First-principles data

Crystal, Case, Functional, Remark, Result
cleavage of the Al–N bond by H3PO4 in water for the Al(OH)2(H2O)-NHAl(OH)2(H2O) cluster model of AlN, "3 added explicit waters, c(etchant) = 1 mol/L, via initial addition of the new group to the metal", ωB97M-V/C-PCM//B3LYP-D4, "this method missed its lab check; the change with temperature is unreliable; the metal has fewer neighbors than in many solids, so may react far more easily than its film; the metal may hold too few waters; ωB97M-V's barriers on metals are below measured ones; forms with a further bridge, which can be much lower, were left out", log10(k_Eyring/s⁻¹) per bond at 80 °C with 1 mol/L etchant 5.5; log10(k_Eyring/s⁻¹) per bond at 160 °C with 1 mol/L etchant 7.1
SiBr2I* on Si-terminated NbSi2(10-12), -, rev-vdW-DF2, this method missed its lab check, "ΔE_form (ref. HBr(g), SiH4(g), HI(g), H2(g)) -3.59 eV"
S substituting for Si at the metastable form of the coincidence interface of C54 TiSi2(001) with N-terminated wurtzite AlN(000-1), "substituting on the most compressed Si site, one solute atom per 0.79 nm², matched at 4:9 surface cells, rotated by 0.1°, AlN strained by 2.5% and 1.9%, with a the shortest axis and c the longest", r2SCAN meta-GGA, "not checked against measurements; an idealized interface, with no sites tried inside the AlN; the clean interface may be only metastable", segregation energy relative to a substitutional site in bulk TiSi2 (negative = favorable segregation) -0.31 eV
α-cristobalite SiO2(101) with 4.9 single silanols per nm², "band of the Si-O stretch of OH bonded to Si (mixed with the motion of the slab's own bonds; one mode per cell) at the reacting site before the step O-HfCl3* + H2O → O-HfCl2(OH)* + HCl (earlier: HfCl4 binds at O-H and loses Cl as HCl), 1.6 nm² cell", rev-vdW-DF2, not checked against measurements, IR band intensity per simulation cell (electric field along the surface normal) 18 km/mol
"amorphous SiOC (9 at.% C, no H, modeled as Si42C10O64)", "reaction Si-O + HCl → Si-Cl + H-O of one molecule with one Si-O bond, for one reaction site picked to give a low-energy product, where O joining 2 Si at 125° is displaced from Si bonded to 3 O and 1 C, breaking a 1.68 Å bond", r²SCAN on r²SCAN+rVV10 geometries, "barely checked against measurements; the glass is a bond-switching model; probably about 0.2 eV too low, to judge by coupled cluster on molecules", E(TS) − E(free molecule) − E(empty glass) 0.49 eV; E_TS − E(lowest state of the molecule beside the bond) 0.72 eV
"native oxide of molybdenum, modeled as amorphous MoO3 with 4.1 OH per nm²", "reaction MoCl5 → MoCl4* + Cl* at a full inhibitor layer of butanethiol (bound by BuSH + OH* → C4H9S* + H2O; 4.1 per nm²), less one molecule per cell,, cell footprint 1.46 nm², gas pressure set to 10 Pa", transition-state theory on HSE06-D3(BJ)//r²SCAN+rVV10, "not checked against measurements; a structure isn't fully relaxed; from a constrained structure, not a true saddle; its electronic state is in doubt; may be too low, as electrons probably enter the slab's coarsely sampled conduction band; one patch of a glass that a learned potential made; with estimated vibrations", "log10 of the surface reaction rate constant relative to the adsorbed state, k in s⁻¹, T = 400 °C 5.6"
the gas-phase reaction Y(NMe2)3 → Y(NMe2)2 + NMe2, -, ωB97M-V//PBE0-D3(BJ), not checked against measurements, "bond-breaking enthalpy at 298 K 347.8 kJ mol⁻¹; free energy change ΔG for the reaction at 298 K, 1 bar 293 kJ mol⁻¹; free energy change ΔG for the reaction at 500 K, 1 bar 254 kJ mol⁻¹; free energy change ΔG for the reaction at 700 K, 1 bar 216 kJ mol⁻¹"
free-standing (001) slab of polar orthorhombic (Pca21) HfO2 with 5 cation layers, "without surface passivation, polar axis along [001], surfaces designated by the film's polarization as cut", HSE06 on r²SCAN+rVV10 geometries, not checked against measurements, bulk energy of the parent phase with respect to monoclinic P21/c bulk 72.4 meV per cation
gas-phase dissociation TaMeCl3 → TaMeCl2 + Cl, -, r²SCAN-D4//ωB97X-D3(BJ), not checked against measurements; a ground state's spin is unsure, bond dissociation energy D_0 4.71 eV
Mo adatom on free-standing single-layer hexagonal BN with a four-atom vacancy (one N plus its three nearest neighbours) and 6 O-substituted rim atoms, TS for passing through the sheet, r²SCAN+rVV10, the top is a crossing of two electronic states, normal distance to the central plane of the 2D layer 0.33 Å; Q_B(Mo) 0.45 e; Hirshfeld-partitioned spin magnetization on Mo 4.09 Bohr magnetons; total spin magnetic moment 4 Bohr magnetons; shortest Mo–O distance d_min 2.58 Å; shortest Mo–B distance d_min 2.98 Å
amorphous InGaZnO4 with a low mass density of 5.24 g cm⁻³, "O atom (bonded to 3 In; to 3 In and 1 Zn without the defect; 3.31 Å from the defect) at an O vacancy holding one H (charge +1; as H on metal; the missing O was bonded to 2 Ga and 1 Zn; nearest metals Ga at 1.8 Å, Ga at 2.1 Å, Zn at 2.7 Å, In at 3.6 Å and In at 3.9 Å)", LAK on r²SCAN geometries, such values missed their lab check; a learned potential made the glass, ¹⁷O quadrupole coupling constant (C_Q) 4.63 MHz
bilayer of a-Al2O3 on top of a-InGaZn4O7, Al atom (bonded to 4 O at 1.81 to 2.05 Å and 1 N at 1.90 Å; bonded to the added N; 2.1 Å into the amorphous Al2O3 from the interface) at an O vacancy with added NH (charge 0; at the interface) in a stack, r²SCAN ΔSCF on HSE06 geometries, atoms' shifts narrowly missed their lab check; one small model of the interface; includes a wider rearrangement of the stack; atoms move off their sites; the frozen core made Al's shifts 12% off in test molecules, XPS binding-energy shift of Al 2p from the same atom's defect-free value -0.41 eV
"e + MgH(OH) → H + Mg(OH)+ + 2e (dissociative ionization, gas phase)", -, ωB97M-V//ωB97X-D3(BJ), not checked against measurements, "E_th (thermochemical, 0 K) 10.41 eV"
"bare, unpassivated (001) surface of the C54 polymorph of TiSi2", "surface Ti atom (bonded to H and 8 Si, and to C and Ga of the adsorbate; 0.1 Å above the adsorbate-free surface's top heavy atom) beside intact adsorbed GaMe3, θ = 0.64 nm⁻²", r²SCAN+rVV10, "the thin slab distorts; the surface is metastable, as it has a lower form; at best metastable, as a reacted form is lower", Ti–H bond length 2.11 Å; d_min(Ti–Si) 2.62 Å; distance from Ti to its farthest bonded Si neighbor 2.87 Å; titanium–carbon bond distance to the adsorbate 2.62 Å; titanium–gallium bond distance to the adsorbate 3.10 Å
amorphous InZnO_x (In/Zn = 1/2), "H atom (neighbours Zn at 1.66 Å (which has 3 O), In at 2.18 Å (5 O); nearest O at 2.35 and 2.47 Å) with the most spin in its sphere at interstitial H (charge 0; as H on metal; nearest metals Zn at 1.7 Å, In at 2.2 Å, Zn at 2.3 Å, Zn at 2.7 Å and In at 3.2 Å)", r2SCAN meta-GGA, a learned potential made the glass; the structure isn't a minimum in HSE06; this form is never the stable one in HSE06, s contribution to the local spin moment in the PAW sphere 0.197 electrons
HF2⁻-induced Si–Si cleavage of SiH2(OH)-SiH2OH in water (cluster model for Si), "3 additional explicit H₂O, etchant at 1 mol L⁻¹, associative reaction path", ωB97M-V/SMD//B3LYP-D4, this method missed its lab check, ΔE_elec of the product complex vs. separated reactants -199.0 kJ mol⁻¹
GaAs, "Ga on the As site (Ga_{As}), charge +1, spin 3/2, about Td symmetry, nucleus: Ga with 4 As at 2.45 to 2.46 Å, 4.72 Å from the atom with the most spin, mean of 12 alike", PBEsol on HSE06 geometries, the ground state is unsure, Voronoi spin population of the atom 0.000 electrons
amorphous SiOCN with 11% H (modelled as Si40O40N18C10H14), "reaction Si-O + H2 → Si-H + H-O of one molecule with one Si-O bond, at one 1.67 Å bond picked for a low transition state, with the attacked Si bonded to 3 O and 1 C, and the leaving O to 2 Si at an angle of 158° to the bond", r²SCAN+rVV10, the glass is a bond-switching model, change in zero-point energy on forming the prereaction complex from the gas-phase molecule and the empty glass 0.08 eV; ΔZPE of reaction (vs. free molecule + bare glass) 0.28 eV
the gas-phase dissociative ionization e⁻ + tBuSH → tBu + SH⁺ + 2 e⁻, parent molecule: tert-butanethiol, r²SCAN-D4//ωB97X-D3(BJ), not checked against measurements, "E_th (thermochemical, 0 K) 13.11 eV"
reaction 8 IrSi(s) + Si2H6(g) → 2 Ir4Si5(s) + 3 H2(g), -, optB88-vdW//rev-vdW-DF2, not checked against measurements, reaction energy from total electronic energies -1.35 eV; reaction free energy at 200 °C with each gas at 1 bar -2.13 eV; reaction free energy at 300 °C with each gas at 1 bar -2.28 eV; reaction free energy at 400 °C with each gas at 1 bar -2.42 eV
Co(Me-amd) adsorbed on Co/Si-terminated CoSi(100), "Me-amd: N,N'-dimethylacetamidinate", RPBE//rev-vdW-DF2, the same calculation in rev-vdW-DF2 missed its lab check, "ΔE_f [Co(s), CH4(g), NH3(g), H2(g) reference] 5.14 eV"
elementary step CH3NHCH* + * → CH3NHC* + H* on CoSi2(111) with Si termination, -, r²SCAN+rVV10//rev-vdW-DF2, the same calculation in rev-vdW-DF2 missed its lab check, energy barrier for the surface reaction from the adsorbed initial state 0.85 eV
the reaction CCHCH2CH(O)CHC* + O* → CCHCH(O)CH2CC* + OH* on W(110), -, rev-vdW-DF2, this method missed its lab check, reaction barrier referenced to the separately adsorbed reactants 1.57 eV
gas-phase dissociative electron attachment e⁻ + ZrCpBr → ZrCp + Br⁻, -, ωB97M-V//ωB97X-D3(BJ), not checked against measurements; a ground state's spin is unsure, "E_th (thermochemical, 0 K) 1.70 eV"